Simulation summary

Compound	Space group	System	Functional	Result
Zr2ON2	Ibca	-	DFT-r2SCAN	formation energy per atom -2.39 eV per atom
orthorhombic Li2SO4	Fddd, no. 70	-	DFT-r2SCAN	energy relative to competing phases 41 meV/atom
cubic VCo3	Pm-3m, no. 221	(100) face, no spin	DFT-PBE	surface energy σ 3.14 J m⁻²
YPdGe2	Immm	-	DFT-r2SCAN	net magnetic moment μ 0.00 μB/atom
IrAsSe	P213	-	DFT-HSE06	calculated lowest direct bandgap 2.55 eV
rhombohedral K4ZnP2	R-3m, no. 166	(0001) face	r²SCAN+rVV10	semilocal IP 2.56 eV; electron affinity χ from a semilocal functional 1.24 eV
high-temperature tetragonal NbO(PO4)	-	-	DFT-r2SCAN	formation energy per atom -2.66 eV per atom
monoclinic Ca2(O2)Cl2	C2/m, no. 12	-	DFT-HSE06	calculated band gap E_g 5.59 eV